According to rev-vdW-DF2, ReMoS₄ (P6̄m2, hexagonal) (at p = 1 GPa) has a lattice parameter a of 3.153 Å, a c lattice constant of 12.02 Å, a density of 6.582 g/cm3, an average nearest-neighbor distance of 2.406 Å, a minimum distance from Mo to its nearest neighbors of 2.407 Å and a longest Mo bond length in the first coordination shell of 2.407 Å. At the DFT (PBEsol) level, Sc2GaN3 (I4/mmm) (-3.6% uniaxial strain along [001]) shows a lattice parameter a of 3.162 Å, a c lattice constant of 12.68 Å, a density of 5.281 g/cm3, an average nearest-neighbor distance of 2.072 Å, a minimum distance from N to its nearest neighbors of 2.067 Å and a longest N bond length in the first coordination shell of 2.236 Å. At the DFT (PBE) level, Co₁₃Y₃C₂ (P6/mmm, hexagonal) shows a lattice parameter a of 4.980 Å and a c lattice constant of 10.58 Å. At the DFT (PBEsol) level, GaGdMg (P6̄2m, hexagonal) shows a lattice parameter a of 7.249 Å, a c lattice constant of 4.419 Å, a density of 6.224 g/cm3 and an average nearest-neighbor distance of 2.896 Å. According to DFT (PBEsol), a sheet of GeBi2S2Te2 has a lattice parameter a of 4.097 Å, an average nearest-neighbor distance of 2.848 Å and a thickness d from the bottommost to the topmost atom of 10.45 Å. According to DFT (PBEsol), IrCoRu₂Si₈ (R3m, rhombohedral) (at p = 3 GPa) has a lattice parameter a of 3.771 Å, a c lattice constant of 41.14 Å, a density of 6.666 g/cm3, an average nearest-neighbor distance of 2.362 Å, a minimum distance from Co to its nearest neighbors of 2.234 Å and a longest Co bond length in the first coordination shell of 2.325 Å. According to DFT (PBEsol), SnSiO4 (P2) (+1.5% uniaxial strain along [100]) has a lattice parameter a of 5.825 Å, a b lattice parameter of 5.230 Å, a c lattice constant of 8.369 Å, a density of 4.160 g/cm3, an average nearest-neighbor distance of 1.720 Å and a minimum distance from Si to its nearest neighbors of 1.626 Å. At the DFT (PBE) level, CrMgK₂F₆ (I4/mmm, tetragonal) shows a lattice parameter a of 5.682 Å, a c lattice constant of 8.916 Å, a density of 3.098 g/cm3, an average nearest-neighbor distance of 2.159 Å, a minimum distance from Mg to its nearest neighbors of 1.977 Å and a longest Mg bond length in the first coordination shell of 2.027 Å.